Simulation summary

molybdenum dioxide (MoO2) [Pnma] was studied in r²SCAN+U, where its density of states at the Fermi level equals 0.064 per eV per atom.

Within r²SCAN+U, orthorhombic yttrium cobaltite is found to have an elastic constant C44 of 99.8 GPa, an elastic constant C55 of 139 GPa and an elastic constant C66 of 131 GPa.

zinc sulfide (ZnS) [P3m1] was studied in r²SCAN, where its elastic constant C11 equals 132 GPa, its elastic constant C12 equals 57.9 GPa, its elastic constant C13 equals 45.2 GPa, its elastic constant C33 equals 147 GPa, its elastic constant C44 equals 30.8 GPa and its elastic constant C14 equals -8.0 GPa.

Within r²SCAN, La2MgPtO6 [R-3] is found to have an O 2p electron count per atom (filled states) of 4.9 and a centroid of the occupied O 2p PDOS (E_VBM = 0) of -3.02 eV.

Within r²SCAN, AgTeO3 [P21/c] is found to have a bulk modulus of 70 GPa.

lead bromide iodide (PbIBr) [Pnma] was studied in r²SCAN+rVV10, where its mean Bader atomic volume of lead equals 25.4 Å³, its mean Bader atomic volume of iodine equals 43.3 Å³ and its mean Bader atomic volume of bromine equals 32.2 Å³.

Within r²SCAN with spin–orbit coupling, Ba3FeO4 [R-3c] is found to have a MCA constant of -0.74 MJ/m³ and a magnetocrystalline anisotropy energy of -0.69 meV per magnetic atom.

Within r²SCAN+rVV10, Ba6PTe2Br3 [C2/m] is found to have a density of states at the Fermi level of 0.37 per eV per atom.

FeGeSbO6 [P-31c] was studied in r²SCAN+U shifted to the HSE06 gap, where its n(0) equals 2.06, its ε_∞ equals 4.24, its n(589 nm) equals 2.13, its Δn (long-wavelength limit) equals 0.034, its optical anisotropy Δn (589 nm) equals 0.020 and its Abbe's number equals 19.

Within r²SCAN+rVV10, SrPd2Bi [Pmmn] is found to have an elastic constant C44 of 8.0 GPa, an elastic constant C55 of 16.5 GPa and an elastic constant C66 of 23.9 GPa.

K3GdAs2S8 [C2/c] was studied in r²SCAN+rVV10, where its mean Bader atomic volume of potassium equals 21.5 Å³, its mean Bader atomic volume of gadolinium equals 16.7 Å³, its mean Bader atomic volume of arsenic equals 13.9 Å³ and its mean Bader atomic volume of sulfur equals 32.5 Å³.

Cd2ZnAsI3 [Pm] was studied in r²SCAN+rVV10, where its volume equals 35.3 Å³ per atom.

BePtF6 [R-3] was studied in HSE06, where its calculated energy gap equals 4.47 eV.

Within r²SCAN, Zr3TiFe8 [R3m] is found to have a Drude plasma frequency of 3.30 eV, a Fermi-surface rms average of v_F of 3.11 ×10⁵ m/s, a product of resistivity and mean free path of 15.4 ×10⁻¹⁶ Ω m², a lowest plasma frequency ω_p of 3.20 eV, a Drude plasma energy (maximum over directions) of 3.34 eV and a ρλ along the most favorable axis of 15.0 ×10⁻¹⁶ Ω m².

Hf3S [Cmcm] was studied in r²SCAN, where its Drude plasma frequency equals 3.12 eV, its Fermi-surface rms average of v_F equals 3.40 ×10⁵ m/s, its product of resistivity and mean free path equals 18.5 ×10⁻¹⁶ Ω m², its lowest plasma frequency ω_p equals 2.69 eV, its Drude plasma energy (maximum over directions) equals 3.54 eV and its ρλ along the most favorable axis equals 14.5 ×10⁻¹⁶ Ω m².

Within r²SCAN, V12Pt3Si [Pmmm] is found to have a N(E_F) with SOC of 1.11 per eV per atom and a SOC-corrected cohesive energy of 5.24 eV/atom.